Simulation summary

the gas-phase reaction Zr(OMe)3(SMe) → Zr(OMe)3 + SMe was studied in PBE0-D3(BJ) (remark: not checked against measurements), where its bond dissociation enthalpy, ΔH_298 equals 343.9 kJ mol⁻¹ and its reaction entropy ΔSr (298 K, 1 bar) equals 169 J/(mol K).
Within PBE0-D3(BJ), the gas-phase reaction Hf(nPr)4 → Hf(nPr)3 + nPr (remark: not checked against measurements) is found to have a bond dissociation enthalpy, ΔH_298 of 308.2 kJ mol⁻¹ and a reaction entropy ΔSr (298 K, 1 bar) of 203 J/(mol K).